| Crystal | Symmetry | Functional | Average interband dielectric loss factor ε″ over the 800–2500 nm band |
|---|---|---|---|
| tetragonal Sc₂Rh₅B₂Sb | P4/mbm, #127 | r2SCAN meta-GGA | 27 |